{"formula": "Sc(CH3NCH2)(N(CH3)2)2 adsorbed on Sc/Si-terminated ScSi(010) (axes c < a < b)", "xc": "rev-vdW-DF2", "remark": "the program warned about an electronic state", "shortest Sc–Si bond length between adsorbate and surface [Å]": 2.62, "shortest bond from adsorbate Sc to surface Sc [Å]": 3.19, "shortest C–Sc bond length between adsorbate and surface [Å]": 2.41, "shortest N–Sc bond length between adsorbate and surface [Å]": 2.22, "internal Sc-C bond length of the adsorbate [Å]": 2.29, "longest Sc-N bond length in the adsorbate [Å]": 2.23}